- bare, unpassivated (110) RuAl, C atom (in C14H17Ru; bonded to 2 C and Ru, and to Ru of the surface) of reacted Ru(EtCp)2 (split into C14H17Ru (on Al and Ru) and H (on Ru)), adsorption density 1.00 nm⁻²: RPBE ΔSCF on r²SCAN+rVV10 geometries (remark: its lab check passed, but had no case like this; other products may be lower) binding energy Eb of the carbon 1s level with respect to the Fermi energy after calibration to one experimental line 284.37 eV
- adsorbate-free Ru (0001) facet, C atom (bonded to H, 2 C and Ru, and to 3 Ru of the surface) of intact adsorbed Ru(EtCp)2, adsorption density 0.99 nm⁻²: r²SCAN ΔSCF on r²SCAN+rVV10 geometries (remark: its lab check passed, but had no case like this; at best metastable, as a reacted form is lower) binding energy Eb of the carbon 1s level with respect to the Fermi energy after calibration to one experimental line 285.64 eV
- hydroxylated α-Al2O3(0001), with 15.3 bridging OH per nm², C atom (in C2H6AlO3; bonded to 3 H and O) of the adsorbed product of the step O-AlMe2* + O3 → O-AlMe(OOOMe)* (earlier: AlMe3 monomer binds at O-H and loses Me as CH4), coverage 0.73 per nm²: HSE06 ΔSCF on r²SCAN+rVV10 geometries (remark: its lab check passed, but had no case like this; the product may have lower forms) C 1s core ionization energy (relative to the vacuum level of the surface with no adsorbate, calibrated using one experimental peak) 290.77 eV
- Si(100)-(2×1):H with H–Si–Si–H dimers, C atom (in CH3O2; bonded to 2 H and 2 O) of reacted HCOOH (turned into CH3O2 (with H from the slab, on Si)), adsorption density 0.85 nm⁻²: HSE06 ΔSCF on r²SCAN+rVV10 geometries (remark: other products may be lower) C 1s core ionization energy (relative to the vacuum level of the surface with no adsorbate, calibrated using one experimental peak) 292.64 eV
- bare Pnma-NiSi(010) (shortest cell edge along b), C atom (bonded to 2 O and C, and to Si of the surface) of intact adsorbed acetic acid, adsorption density 0.89 nm⁻²: PBEsol ΔSCF on r²SCAN+rVV10 geometries (remark: its lab check passed, but had no case like this; the thin slab distorts; the surface is metastable, as it has a lower form; at best metastable, as a reacted form is lower) binding energy Eb of the carbon 1s level with respect to the Fermi energy after calibration to one experimental line 286.92 eV
- clean m-HfO2(-111), C atom (in C3H9Si; bonded to 3 H and Si; one of 3 alike) of reacted SiMe3(NHSiMe3) (split into C3H9Si (on O) and C3H10NSi (on Hf)), adsorption density 0.76 nm⁻²: PBEsol ΔSCF on r²SCAN+rVV10 geometries (remark: its lab check passed, but had no case like this; other products may be lower) C 1s core ionization energy (relative to the vacuum level of the surface with no adsorbate, calibrated using one experimental peak) 289.53 eV
- amorphous SiO2 surface at a coverage of 4.1 OH per nm², C atom (in a molecule with no bond to the surface; bonded to 3 C) of intact adsorbed benzaldehyde, adsorption density 0.69 nm⁻²: PBEsol ΔSCF on r²SCAN+rVV10 geometries (remark: its lab check passed, but had no case like this; one small patch, and a learned potential made the glass; the surface is metastable, as it has a lower form; at best metastable, as a reacted form is lower) C 1s core ionization energy (relative to the vacuum level of the surface with no adsorbate, calibrated using one experimental peak) 290.79 eV
- adsorbate-free Mo (110) facet, C atom (bonded to 2 H, C and Ru; one of 2 alike) of intact adsorbed tricarbonyl(2,3-dimethylbutadiene)ruthenium, adsorption density 0.89 nm⁻²: PBEsol ΔSCF on r²SCAN+rVV10 geometries (remark: its lab check passed, but had no case like this; at best metastable, as a reacted form is lower) binding energy Eb of the carbon 1s level with respect to the Fermi energy after calibration to one experimental line 283.82 eV
- bare Ir(111), C atom (bonded to H and 2 C, and to Ir of the surface; one of 6 alike) of intact adsorbed benzene, coverage 0.98 per nm²: RPBE ΔSCF on r²SCAN+rVV10 geometries (remark: its lab check passed, but had no case like this) binding energy Eb of the carbon 1s level with respect to the Fermi energy after calibration to one experimental line 284.27 eV
- AlN(0001) with NH3 adsorbed on a quarter of the first-layer Al atoms and NH2 on all the others, C atom (in CHO2, which has no bond to the surface; bonded to H and 2 O) of reacted HCOOH (split into CHO2 (with no bond to the surface) and H (on N)), adsorption density 1.00 nm⁻²: PBEsol ΔSCF on r²SCAN+rVV10 geometries (remark: its lab check passed, but had no case like this; the slab has an unscreened polarization field; the slab's own field lowers the top's lines by roughly 0.55 eV against the substrate's; other products may be lower) C 1s core ionization energy (relative to the vacuum level of the surface with no adsorbate, calibrated using one experimental peak) 291.54 eV
- bare monoclinic ZrO2(-111), C atom (bonded to 3 H and C; one of 2 alike) of intact adsorbed iPrOH, coverage 0.75 per nm²: PBEsol ΔSCF on r²SCAN+rVV10 geometries (remark: its lab check passed, but had no case like this) C 1s core ionization energy (relative to the vacuum level of the surface with no adsorbate, calibrated using one experimental peak) 290.26 eV
- gaseous diethylamine (HNEt2), C atom (bonded to 3 H and C; one of 2 alike), isolated gas-phase molecule: HSE06 ΔSCF on r²SCAN+rVV10 geometries C 1s ionization potential (IP, relative to vacuum, aligned to one experimental line) 290.55 eV, C 1s BE shift from C with 4 bonded H neighbors in CH4 vapor -0.29 eV